Cu3Ag [C2/m] | DFT-r2SCAN | average Bader volume per Cu atom 12.0 Å^3 | average Bader volume per Ag atom 15.9 Å^3
C₂₆H₂₈N₄O₁₀ [P-1, #2] | r2SCAN+rVV10 | average Bader volume per C atom 8.1 Å^3 | average Bader volume per H atom 5.8 Å^3 | average Bader volume per O atom 17.8 Å^3 | average Bader volume per N atom 11.5 Å^3
YFeCoGe₂ [I-4m2, #119] | DFT-r2SCAN | average Bader volume per Y atom 15.2 Å^3 | average Bader volume per Fe atom 13.3 Å^3 | average Bader volume per Co atom 14.1 Å^3 | average Bader volume per Ge atom 19.7 Å^3
La₂Pt₃Zn₂ [Cmcm, #63] | DFT-r2SCAN | average Bader volume per La atom 20.8 Å^3 | average Bader volume per Pt atom 25.7 Å^3 | average Bader volume per Zn atom 14.1 Å^3
Ag₈Au₂Ga [C2/m, #12] | DFT-r2SCAN | average Bader volume per Ag atom 16.8 Å^3 | average Bader volume per Au atom 19.5 Å^3 | average Bader volume per Ga atom 15.6 Å^3
Ta₄GaSi [P4/mcc, #124] | DFT-r2SCAN | average Bader volume per Ta atom 16.5 Å^3 | average Bader volume per Ga atom 16.3 Å^3 | average Bader volume per Si atom 16.0 Å^3
RbCdPuTe3 [Cmcm] | r2SCAN+rVV10 | average Bader volume per Rb atom 29.6 Å^3 | average Bader volume per Cd atom 22.4 Å^3 | average Bader volume per Pu atom 23.2 Å^3 | average Bader volume per Te atom 47.0 Å^3
Hf₄MnIr₃ [I4/mmm, #139] | DFT-r2SCAN | average Bader volume per Hf atom 12.7 Å^3 | average Bader volume per Mn atom 15.2 Å^3 | average Bader volume per Ir atom 23.5 Å^3
Hg₂ZrS₂ [P-3m1, #164] | r2SCAN+rVV10 | average Bader volume per Hg atom 30.6 Å^3 | average Bader volume per Zr atom 12.2 Å^3 | average Bader volume per S atom 26.1 Å^3
Zr(HPO4)2 [I41cd] | DFT-r2SCAN | average Bader volume per Zr atom 9.9 Å^3 | average Bader volume per H atom 2.2 Å^3 | average Bader volume per P atom 2.8 Å^3 | average Bader volume per O atom 17.7 Å^3
Sc₆SiTe₃Se₂ [C2/m, #12] | DFT-r2SCAN | average Bader volume per Sc atom 12.0 Å^3 | average Bader volume per Si atom 31.3 Å^3 | average Bader volume per Te atom 37.1 Å^3 | average Bader volume per Se atom 30.3 Å^3
Au₅In₄Sn [I4/m, #87] | DFT-r2SCAN | average Bader volume per Au atom 26.5 Å^3 | average Bader volume per In atom 19.2 Å^3 | average Bader volume per Sn atom 20.4 Å^3
Ni₂₁Sb₂P₆ [Fm-3m, #225] | DFT-r2SCAN | average Bader volume per Ni atom 10.7 Å^3 | average Bader volume per Sb atom 18.4 Å^3 | average Bader volume per P atom 12.0 Å^3
La₄Sn₂Si [C2/m, #12] | DFT-r2SCAN | average Bader volume per La atom 27.2 Å^3 | average Bader volume per Sn atom 41.1 Å^3 | average Bader volume per Si atom 35.0 Å^3
Sr₂MgSn₆ [P-3m1, #164] | DFT-r2SCAN | average Bader volume per Sr atom 21.2 Å^3 | average Bader volume per Mg atom 8.2 Å^3 | average Bader volume per Sn atom 35.0 Å^3
ZrNbCr [Imma, #74] | DFT-r2SCAN | average Bader volume per Zr atom 16.6 Å^3 | average Bader volume per Nb atom 21.2 Å^3 | average Bader volume per Cr atom 17.6 Å^3
Hg₃Se₂Cl₂ [I2₁3, #199] | r2SCAN+rVV10 | average Bader volume per Hg atom 23.5 Å^3 | average Bader volume per Se atom 29.6 Å^3 | average Bader volume per Cl atom 28.0 Å^3
Ti₃TaRh₄ [Pmma, #51] | DFT-r2SCAN | average Bader volume per Ti atom 9.7 Å^3 | average Bader volume per Ta atom 14.0 Å^3 | average Bader volume per Rh atom 19.3 Å^3
PaTi₆Sn₄ [R-3m, #166] | DFT-r2SCAN | average Bader volume per Pa atom 23.8 Å^3 | average Bader volume per Ti atom 13.9 Å^3 | average Bader volume per Sn atom 28.7 Å^3
Ca6NiAg2 [P21/c] | DFT-r2SCAN | average Bader volume per Ca atom 20.4 Å^3 | average Bader volume per Ni atom 41.6 Å^3 | average Bader volume per Ag atom 57.1 Å^3
Y₅AuSb₂ [Pnma, #62] | r2SCAN+rVV10 | average Bader volume per Y atom 19.1 Å^3 | average Bader volume per Au atom 40.2 Å^3 | average Bader volume per Sb atom 41.8 Å^3
SrCu₃Ga₂ [P6/mmm, #191] | DFT-r2SCAN | average Bader volume per Sr atom 18.1 Å^3 | average Bader volume per Cu atom 16.9 Å^3 | average Bader volume per Ga atom 16.7 Å^3
HgNbI₆ [C2/m, #12] | r2SCAN+rVV10 | average Bader volume per Hg atom 24.5 Å^3 | average Bader volume per Nb atom 14.9 Å^3 | average Bader volume per I atom 44.4 Å^3
MgAgSn [I4/mmm, #139] | DFT-r2SCAN | average Bader volume per Mg atom 6.6 Å^3 | average Bader volume per Ag atom 24.5 Å^3 | average Bader volume per Sn atom 33.9 Å^3